DFT results

Task: estimate the r2SCAN on HSE06 geometries result for a Wᵢ center in GaAs (charge +3, spin 3/2, about Td symmetry).
Answer: sum of As atomic spin populations 0.74 electrons, sum of Ga atomic spin populations 0.24 electrons and sum of W atomic spin populations 2.02 electrons